Calculated properties

trigonal WVS3Se (P3m1)
functional: HSE06+D3(BJ)
remark: doubtful
calculated band gap E_g: 0.25 eV

diamond (carbon), -0.5% axial strain in the [110] direction
functional: HSE
calculated band gap E_g: 5.33 eV
lab value: unstrained C (diamond, Fd-3m): band gap 5.4 eV (298 K)

TiNbAl2 (P4/mmm)
functional: LAK
calculated band gap E_g: 0.00 eV

LaY4Ag (P4/mmm)
functional: DFT-LDA
calculated band gap E_g: 0.00 eV